Computed values

r2SCAN-D4//ωB97X-D3(BJ) run on gas-phase DEA reaction TaF3(OH) + e⁻ → TaF2(OH)⁻ + F (remark: not checked against measurements) finished: thermochemical threshold energy at 0 K = 5.47 eV
PBE0-D3(BJ)//ωB97X-D3(BJ) run on gas-phase dissociative electron attachment e⁻ + InH3(PMe3) → InH2(PMe3) + H⁻ (remark: not checked against measurements) finished: thermochemical threshold energy at 0 K = 2.41 eV
ωB97M-V//ωB97X-D3(BJ) run on OH⁻ + HfCl fragmentation channel in DEA to gaseous HfCl(OH) (remark: not checked against measurements; the spin-orbit correction may lower a closed shell slightly too much) finished: thermochemical threshold energy at 0 K = 4.06 eV
B2GP-PLYP-D3(BJ)//ωB97X-D3(BJ) run on gas-phase dissociative electron attachment e⁻ + Hthd → (CH3)2CC(OH)CHC(O)C(CH3)3 + CH3⁻, parent molecule: 2,2,6,6-tetramethyl-3,5-heptanedione (enol) (remark: not checked against measurements) finished: thermochemical threshold energy at 0 K = 3.15 eV
r2SCAN-D4//ωB97X-D3(BJ) run on dissociative electron ionisation of an isolated GaCl(OH2) molecule giving neutral Ga(OH2), Cl⁺ and 2 outgoing electrons (remark: not checked against measurements) finished: thermochemical threshold energy at 0 K = 17.91 eV
ωB97M-V//ωB97X-D3(BJ) run on electron-impact production of O⁺ from gaseous AuO with neutral Au and 2 free electrons in the final state (remark: not checked against measurements; includes a large, rough spin-orbit shift) finished: thermochemical threshold energy at 0 K = 15.94 eV
CCSD(T)//ωB97X-D3(BJ) run on gas-phase ion-pair formation e⁻ + SnH3(vinyl) → SnH3⁻ + C2H3⁺ + e⁻ (remark: not checked against measurements) finished: thermochemical threshold energy at 0 K = 9.98 eV
B2GP-PLYP-D3(BJ)//ωB97X-D3(BJ) run on gas-phase electron–PtO(OH) collision process yielding the Pt(OH)⁺ fragment ion, a neutral O atom and 2 free electrons (remark: not checked against measurements; spin-contaminated) finished: thermochemical threshold energy at 0 K = 13.53 eV
PBE0-D3(BJ)//ωB97X-D3(BJ) run on gas-phase dissociative ionization e⁻ + Te(OH)(OEt) → Te(OH)⁺ + OEt + 2 e⁻ (remark: not checked against measurements; a structure keeps a stray imaginary mode) finished: thermochemical threshold energy at 0 K = 10.78 eV
ωB97M-V//ωB97X-D3(BJ) run on gas-phase ion-pair formation e⁻ + SiMe3(NEtMe) → SiMe2(NEtMe)⁺ + CH3⁻ + e⁻ (remark: not checked against measurements) finished: thermochemical threshold energy at 0 K = 9.14 eV
r2SCAN-D4//ωB97X-D3(BJ) run on the gas-phase ion-pair formation e⁻ + GaMe2(OH) → GaMe2⁺ + OH⁻ + e⁻ (remark: not checked against measurements) finished: thermochemical threshold energy at 0 K = 8.92 eV
ωB97M-V//ωB97X-D3(BJ) run on gas-phase ion-pair dissociation e⁻ + GeBrI2 → GeI2⁺ + Br⁻ + e⁻ (remark: not checked against measurements) finished: thermochemical threshold energy at 0 K = 7.32 eV
PBE0-D3(BJ)//ωB97X-D3(BJ) run on gas-phase dissociative ionization e⁻ + SnH2(vinyl) → SnH(vinyl)⁺ (rearranged) + H + 2 e⁻ (remark: not checked against measurements) finished: thermochemical threshold energy at 0 K = 8.39 eV
PBE0-D3(BJ)//ωB97X-D3(BJ) run on dissociative electron ionisation of an isolated SnHF molecule giving neutral SnH, F⁺ and 2 outgoing electrons (remark: not checked against measurements) finished: thermochemical threshold energy at 0 K = 22.23 eV
B2GP-PLYP-D3(BJ)//ωB97X-D3(BJ) run on gas-phase dissociative electron attachment e⁻ + HfF4(OMe2) → HfF4⁻ + Me2O (remark: not checked against measurements) finished: thermochemical threshold energy at 0 K = 0.58 eV
CCSD(T)//ωB97X-D3(BJ) run on the gas-phase dissociative electron attachment e⁻ + MoCl2(NH2) → MoCl(NH2) + Cl⁻ (remark: not checked against measurements) finished: thermochemical threshold energy at 0 K = 0.64 eV
PBE0-D3(BJ)//ωB97X-D3(BJ) run on dissociative electron ionisation of an isolated YCl3(CO) molecule giving neutral YCl2(CO), Cl⁺ and 2 outgoing electrons (remark: not checked against measurements) finished: thermochemical threshold energy at 0 K = 17.83 eV
PBE0-D3(BJ)//ωB97X-D3(BJ) run on gas-phase dissociative electron attachment e⁻ + AuMe(NH3) → AuMe⁻ + NH3 (remark: not checked against measurements) finished: thermochemical threshold energy at 0 K = 0.64 eV
r2SCAN-D4//ωB97X-D3(BJ) run on gas-phase ion-pair formation e⁻ + AlH3(NEtMe2) → AlH3⁻ + NEtMe2⁺ + e⁻ (remark: not checked against measurements) finished: thermochemical threshold energy at 0 K = 8.14 eV
ωB97M-V//ωB97X-D3(BJ) run on gas-phase dissociative ionization e⁻ + Ru(dmae) → Ru⁺ + dmae + 2 e⁻, dmae: 2-dimethylaminoethoxo (remark: not checked against measurements; a ground state's spin is unsure; an atom's spin-orbit lowering may be too small) finished: thermochemical threshold energy at 0 K = 10.27 eV
PBE0-D3(BJ)//ωB97X-D3(BJ) run on ScCl3⁻ formation through loss of neutral AsH3 in DEA to gaseous ScCl3(AsH3) (remark: not checked against measurements) finished: thermochemical threshold energy at 0 K = -1.03 eV
ωB97M-V//ωB97X-D3(BJ) run on gas-phase ion-pair formation e⁻ + Ir(acac)(chd) → Ir(chd)⁺ + acac⁻ + e⁻, acac: acetylacetonato, chd: 1,3-cyclohexadiene (remark: not checked against measurements) finished: thermochemical threshold energy at 0 K = 8.49 eV
r2SCAN-D4//ωB97X-D3(BJ) run on the gas-phase dissociative electron attachment e⁻ + AlHMe → AlH⁻ + CH3 (remark: not checked against measurements) finished: thermochemical threshold energy at 0 K = 1.68 eV
r2SCAN-D4//ωB97X-D3(BJ) run on gas-phase DEA reaction TiCl2Br2 + e⁻ → TiCl2Br⁻ + Br (remark: not checked against measurements) finished: thermochemical threshold energy at 0 K = 1.60 eV
r2SCAN-D4//ωB97X-D3(BJ) run on the gas-phase ion-pair formation e⁻ + GaCpMe → GaCp⁺ + CH3⁻ + e⁻ (remark: not checked against measurements) finished: thermochemical threshold energy at 0 K = 8.62 eV
CCSD(T)//ωB97X-D3(BJ) run on gas-phase dissociative electron attachment e⁻ + Se(NMe2)(OH) → Se(NMe2)⁻ + OH (remark: not checked against measurements) finished: thermochemical threshold energy at 0 K = 1.15 eV
PBE0-D3(BJ)//ωB97X-D3(BJ) run on gas-phase dissociative ionization e⁻ + Ru(PhEt)(cod) → Ru(PhEt)⁺ + cod + 2 e⁻, PhEt: ethylbenzene, cod: 1,5-cyclooctadiene (remark: not checked against measurements) finished: thermochemical threshold energy at 0 K = 9.77 eV
B2GP-PLYP-D3(BJ)//ωB97X-D3(BJ) run on gas-phase electron–TiCl3(NH2) collision process yielding the TiCl2(NH2)⁺ fragment ion, a neutral Cl atom and 2 free electrons (remark: not checked against measurements) finished: thermochemical threshold energy at 0 K = 12.04 eV
CCSD(T)//ωB97X-D3(BJ) run on gas-phase dissociative electron attachment e⁻ + SnHEt2 → SnEt2⁻ + H (remark: not checked against measurements) finished: thermochemical threshold energy at 0 K = 1.11 eV
PBE0-D3(BJ)//ωB97X-D3(BJ) run on gas-phase dissociative electron attachment e⁻ + SeH(OMe) → Se(OMe)⁻ + H (remark: not checked against measurements) finished: thermochemical threshold energy at 0 K = 1.11 eV
PBE0-D3(BJ)//ωB97X-D3(BJ) run on gas-phase DEA reaction CCl2I2 + e⁻ → CCl2I + I⁻ (remark: not checked against measurements) finished: thermochemical threshold energy at 0 K = -1.46 eV
PBE0-D3(BJ)//ωB97X-D3(BJ) run on gas-phase DEA reaction SeH(SiH3) + e⁻ → Se(SiH3)⁻ + H (remark: not checked against measurements) finished: thermochemical threshold energy at 0 K = 0.57 eV